Computed values

| Compound | Symmetry | Case | Method | Remark | Relative energy vs. the P3m1 ordering with 25% heteroatomic pairs [meV atom⁻¹] |
|---|---|---|---|---|---|
| GaAlN2 | P3m1 | P3m1 order with 50% unlike pairs | PBE | - | 1.183 |
| TiSiC2 | P3m1, no. 156 | P3m1 order with 38% unlike pairs | HSE06 | doubtful: it includes the strain energy of another functional's geometry | 19.89 |
| ordered Mg0.5Zn0.5O | P3m1, no. 156 | P3m1 order with 12% unlike pairs | PBEsol | - | 1.460 |
| Janus PtSSe | P3m1 | P3m1 order with 50% unlike pairs | MACE-MPA-0 (machine-learned potential) | doubtful: it includes the strain energy of another functional's geometry | -12.69 |